crystal  case  method  remark  segregation energy at the most stable site, relative to the most stable site in bulk Rh (negative = bound) [eV]
P impurity in the coherent twin boundary (Σ3 [1-10](111) symmetric tilt) of FCC Rh  1.33 solute atoms per nm²  RPBE  the same calculation in r2SCAN missed its lab check  -0.07